Formula & Space group & Theory & Remark & n & Double refraction & observed \\
\hline
manganese tungstate (MnWO₄) & P2/c & BLYP & of the electrons alone, at long wavelengths & 2.71 & 0.370 & refractive index 2.22 (huebnerite, at 589 nm), size of the birefringence 0.13 (hübnerite, single crystal, at 589 nm) \\